Calculated properties

GGA-PBEsol predicts that calcium telluride (CaTe) [F4̄3m, cubic] (at p = 1.5 GPa) has a mean electronic relative permittivity of 4.382, a long-wavelength refractive index (mean over directions) of 2.093 and a birefringence (extraordinary less ordinary index) of 0.000.
SevenNet-0 (machine-learned potential) gives FePtNi10 [C2/m] (-0.8% uniaxial strain along [010]) (remark: without LO-TO splitting) a top optical phonon of 296 cm⁻¹.
r2SCAN meta-GGA predicts that ordered MgS₀.₂Se₀.₈ [R3m, rhombohedral] has a hole mass (harmonic mean over directions) of 0.708 m_e.
PBEsol+SOC predicts that LaScAl2 [Fm-3m] has a density of states within about 0.2 eV of the Fermi level of 0.456 states/eV per atom and a mean Fermi velocity of 4.257 10⁵ m/s.
GGA-PBEsol gives Ag2TiSe3 [Imm2] (on the lattice of Ag2SnSe3) a lowest optical phonon at the zone centre (negative if imaginary) of 40.38 cm⁻¹.
LDA (VWN) gives HfReS2Te2 [P3m1] a calculated band gap of 0.00 eV.
vdW-DF2 gives CuAgZnGeS4 [I-4] (+1.12% shear strain between [110] and [001]) an energy relative to the unstrained cell of 0.259 meV/atom and a shear stress of 0.329 GPa.
DFT-LDA gives VPt [P4/mmm] (+1% biaxial strain in the (001) plane) a density of states within about 0.2 eV of the Fermi level of 0.770 states/eV per atom and a mean Fermi velocity of 4.161 10⁵ m/s.
rVV10 gives Ge4SeS3 [Pm] a bulk modulus of 30 GPa.
r2SCAN meta-GGA predicts that BaGeSi [P6̄m2, hexagonal] has an energy of formation of -0.44 eV per atom.
HSE06 hybrid DFT gives LaPt₂Ga [R3̄m, rhombohedral] (remark: doubtful: it includes the strain energy of another functional's geometry) an energy of formation of -1.13 eV per atom.
GGA-PBEsol gives NaAlSiSe₄ [I4̄, tetragonal] a hole mass (harmonic mean over directions) of 1.113 m_e, a shear modulus (Hill average) of 11.83 GPa, a Young's modulus (Hill average) of 30.26 GPa, an elastic constant C11 of 47.53 GPa and an elastic constant C12 of 10.67 GPa.
GGA-PBEsol predicts that HgGeCl₆ [R3̄, rhombohedral] has a calculated band gap of 1.08 eV.
r2SCAN meta-GGA gives TaB2 [Pmmn] (on the lattice of WB2) a mean distance to the nearest neighbour of 1.939 Å and a mean distance from the Ta site to its 8 nearest neighbours of 2.320 Å.
GGA-PBEsol gives Ba₄Tl₃InSb₄ [Cm, monoclinic] (remark: doubtful) a static permittivity of 18.8.
r2SCAN meta-GGA gives Nb₄N₅ [I4/m, tetragonal] (+1.6% biaxial strain parallel to (001), zero out-of-plane strain) a density of states within about 0.2 eV of the Fermi level of 0.233 states/eV per atom, an energy relative to the unstrained cell of 11.34 meV/atom and a mean in-plane stress, positive in tension of 9.560 GPa.